Calculated properties

## Al1 Hf6 Zn5 (space group Immm)
r2SCAN results
plasma frequency: 3.09 eV
rms Fermi velocity: 3.98 ×10⁵ m/s
resistivity times mean free path: 22.1 ×10⁻¹⁶ Ω m²
lowest plasma frequency: 3.04 eV
highest plasma frequency: 3.16 eV
resistivity times mean free path along best axis: 21.7 ×10⁻¹⁶ Ω m²

## ordered Hf0.25Ti0.75N (space group Cmmm)
r2SCAN results
resistivity times mean free path along worst axis: 7.62 ×10⁻¹⁶ Ω m²

## Al1 Au1 Pt2 (space group P4/mmm)
r2SCAN results
mean Bader charge (Pt): -1.12 e
mean Bader charge (Au): -0.02 e
mean Bader charge (Al): 2.27 e

## As4 Ca3 Co4 (space group I-43m)
r2SCAN results
states at the Fermi level: 0.34 per eV per atom

## Ba1 Ge2 Mg1 (space group Pnma)
r2SCAN results
remark: metallic, and in good metals electrons carry most of the heat
bulk over shear modulus: 1.42
longitudinal sound speed: 4.22 km/s
transverse sound speed: 2.55 km/s
mean sound speed: 2.82 km/s
Debye temperature: 283 K
minimum lattice thermal conductivity: 0.59 W/(m K)

## C8H16CuIN2 (space group C2221)
r2SCAN+rVV10 results
nearest neighbours (N–H): 1.02 Å
nearest neighbours (H–C): 1.09 Å
nearest neighbours (N–Cu): 2.07 Å
nearest neighbours (Cu–I): 2.41 Å

## Ag7 Al3 Y2 (space group P2/m)
r2SCAN results
nearest neighbours (Ag–Al): 2.65 Å
nearest neighbours (Al–Al): 2.71 Å
nearest neighbours (Y–Ag): 3.10 Å

## Ce4 Mo1 O10 (space group R-3m)
r2SCAN+U results
mean Bader charge (Ce): 2.42 e
mean Bader charge (Mo): 2.35 e
mean Bader charge (O): -1.20 e

## Co2 P2 Y1 (space group P4/nmm)
r2SCAN results
mean interband ε2 from 800 to 2500 nm: 23

## La2 O5 Pd1 Ra1 (space group P4/mbm)
r2SCAN results
energy above hull: 0.0 meV/atom
cohesive energy: 5.94 eV/atom
density: 7.99 g/cm³
formation energy with spin-orbit coupling: -2.867 eV/atom

## alpha-PbO2-type zinc(II) fluoride
r2SCAN results
field gradient Vzz (Zn): -0.93 ×10²¹ V/m²
field gradient's asymmetry (Zn): 0.32
quadrupole coupling size (Zn): 2.73 MHz
highest NQR line (Zn): 0.804 MHz
field gradient Vzz (F): -8.19 ×10²¹ V/m²
field gradient's asymmetry (F): 0.60

## H1 O6 P2 Tl1 (space group P-1)
r2SCAN results
mean electron mass: 1.00 m_e